With r2SCAN+rVV10, we obtain for a surface W atom (bonded to 10 W, and to O, C and Mo of the adsorbate; 0.1 Å above the adsorbate-free surface's top heavy atom) beside the adsorbed product of the step Mo(CO)6 → Mo(CO)5* + CO* on bare W(110) (coverage 0.88 per nm²) (remark: the product may have lower forms) a shortest bond length W-W of 2.69 Å, a longest bond length W-W of 3.23 Å, a bond length W-O (to the adsorbate) of 2.32 Å, a bond length W-C (to the adsorbate) of 2.37 Å and a bond length W-Mo (to the adsorbate) of 3.37 Å.